DFT results

crystal; symmetry; case; method; remark; result; experimental value
Cu₂SSe; #156; neutral Se-site vacancy (site 1 of 3), 36-atom simulation cell; PBE; -; density of states within about 0.4 eV of the Fermi level 0.427 states/eV per atom; -
TiV₂TaO₈; #6; -; MACE-MPA-0 (machine-learned potential); -; bulk modulus 167 GPa; -
In₂GaAlN₄; #156; -; r2SCAN+D3(BJ); doubtful: it includes the strain energy of another functional's geometry; formation energy -0.5 eV per atom; -
Ge₃Si; #160; Sb on the Ge site (next to 4 Ge), 1/21 substitution; r2SCAN; -; "lattice constant a 3.985 Å; lattice constant c 19.57 Å; mean distance from the doped site to its 4 nearest neighbours 2.631 Å; change in volume per atom 1.786 %"; -
Ga2Al2N3Sb; Pm; neutral Ga vacancy (next to 1 N), 32-atom cell; r2SCAN; -; "mean outward shift of the defect site's first shell of neighbours 0.069 Å; largest shift of a host atom 0.101 Å"; -
Ta₃Mn₃Sn₂; #187; -; PET-OMat-S (machine-learned potential); -; bulk modulus 116 GPa; -
Ag; #166; (0001) slab, 7.3 Å thick layer; PBEsol; doubtful: the k-mesh, or the interpolation on it, may be too coarse; work function 4.7 eV; Ag (Fm-3m): work function 4.52 eV
CdZn₅O₆; #25; neutral O-site vacancy (site 1 of 4), 24-atom simulation cell; PBE; -; "mean outward shift of the defect site's first shell of neighbours -0.150 Å; largest shift of a host atom 0.441 Å"; -
NbO; #221; (110) slab, 13.8 Å thick layer; PBE; -; work function 3.3 eV; -
BiSbI₆; #146; -; MACE-MPA-0+D3(BJ) (machine-learned potential); -; bulk modulus 9 GPa; -
Si3C; P3m1; (11-20) surface, 5.1 Å film; PET-OMat-S (machine-learned potential); -; surface energy 0.9 J/m²; -
TaW₂; #69; (100) slab, 4.8 Å thick layer; PBE; doubtful: it includes the strain energy of another functional's geometry; surface energy 3.7 J/m²; -
Fe₅Co₄Ni; #123; -; SevenNet-l3i5 (machine-learned potential); doubtful: it relaxed to a cell whose proportions differ from the given one's by over 8%; formation energy -0.1 eV per atom; -
CuCrS₂; #160; Sn on the Cr site, 1/7 substitution; PBEsol; -; calculated gap between filled and empty levels 0.041 eV; -
Si₃Ge₃N₈; #6; -; PBEsol; -; "lattice constant a 7.844 Å; lattice constant b 3.006 Å; lattice constant c 7.872 Å"; -
BiSbSeTe₂; #8; -; HSE06; -; "calculated widest gap near the Fermi level 0.421 eV; calculated gap between filled and empty levels 0.421 eV"; -